First-principles data

r2SCAN meta-GGA run on Ag6AuSn [Pmm2], 197Au Mössbauer spectrum finished: quadrupole splitting (Au) = 0.40 mm/s, field gradient Vzz (Au) = 3.74 ×10²¹ V/m², field gradient's asymmetry (Au) = 0.33